DFT results

| Crystal | Case | Theory | Remark | Result |
|---|---|---|---|---|
| germanium (space group Fd-3m) substitutionally doped with antimony to 6.8×10²⁰ atoms/cm³ (1.56 atomic percent) | periodically doped with neutral impurities, r2SCAN cell parameters from before doping, excluding SOC, CB edge read at the L point | r2SCAN | the same calculation in HSE06 missed its lab check; the sampled k-points may miss some valleys | Fermi level above the valence band edge 0.856 eV; rise of the absorption edge 0.502 eV; optical effective mass of the electrons 0.167 m_e; unscreened plasma energy 2.37 eV |
| Ti-doped InGaZnO4 (R3m, 25% of Ga sites substituted, 3.1×10²¹ cm⁻³) | ordered uncharged dopants in a crystal with separate gallium and zinc layers, r2SCAN-optimized lattice of the undoped material, spin-orbit effects ignored | LAK on r2SCAN geometries | the same calculation in HSE06 missed its lab check; dopant states pin the Fermi level, so the carrier count is an estimate | Fermi level above the valence band edge 3.670 eV; rise of the absorption edge 1.704 eV; optical effective mass of the electrons 0.630 m_e; unscreened plasma energy 2.02 eV |
| SnO2 (P42/mnm) heavily doped with Sb to 1.7×10²¹ cm⁻³ (6.25% substitution of Sn) | periodic charge-neutral doping, pristine r2SCAN lattice constants, SOC not included | LAK on r2SCAN geometries | the same calculation in HSE06 missed its lab check | Fermi level above the valence band edge 3.495 eV; rise of the absorption edge 1.542 eV; optical effective mass of the electrons 0.451 m_e; unscreened plasma energy 2.29 eV |
| F-doped InGaZnO4 (R3m, 2.78% of O sites substituted, 1.4×10²¹ cm⁻³) | crystal with Ga and Zn in separate layers, periodic array of neutral dopants, site beside 1 Ga and 3 Zn, at the undoped r2SCAN lattice, site symmetry m, no spin-orbit coupling | TASK on r2SCAN geometries | the same calculation in HSE06 missed its lab check; another form is close in energy, and other methods may prefer it | Fermi level above the valence band edge 3.918 eV; rise of the absorption edge 1.262 eV; optical effective mass of the electrons 0.475 m_e; unscreened plasma energy 1.99 eV |
| Hf-doped β-Ga2O3 (C2/m, 4.17% of Ga sites substituted, 1.6×10²¹ cm⁻³) | periodically repeated neutral dopants, site with 6 O neighbors and point symmetry m, r2SCAN lattice constants of the pristine host, no SOC | TASK on r2SCAN geometries | the same calculation in HSE06 missed its lab check | Fermi level above the valence band edge 5.382 eV; rise of the absorption edge 1.339 eV; optical effective mass of the electrons 0.497 m_e; unscreened plasma energy 2.10 eV |
| germanium (space group Fd-3m) substitutionally doped with arsenic to 3.4×10²⁰ atoms/cm³ (0.781 atomic percent) | periodically doped with neutral impurities, r2SCAN cell parameters from before doping, excluding SOC, CB edge read at the L point | r2SCAN | the same calculation in HSE06 missed its lab check; the Fermi level is uncertain; the sampled k-points may miss some valleys | Fermi level above the valence band edge 0.719 eV; rise of the absorption edge 0.354 eV |
| Si3Ge:Sb (P-4m2, 12.5% of Ge sites, [Sb] = 1.5×10²¹ cm⁻³) | ordered alloy, neutral dopants in a periodic supercell, undoped r2SCAN lattice parameters, without SOC | TASK on r2SCAN geometries | the same calculation in HSE06 missed its lab check; the sampled k-points may miss some valleys | Fermi level above the valence band edge 1.284 eV; optical effective mass of the electrons 0.446 m_e; unscreened plasma energy 2.16 eV |
| crystalline germanium (Fd-3m) doped to 1.4×10²¹ cm⁻³ with substitutional bismuth (3.12 atomic percent) | periodically doped with neutral impurities, r2SCAN cell parameters from before doping, excluding SOC, CB edge read at the L point | r2SCAN | the same calculation in HSE06 missed its lab check; the Fermi level is uncertain; the sampled k-points may miss some valleys | Fermi level above the valence band edge 0.891 eV; rise of the absorption edge 0.553 eV |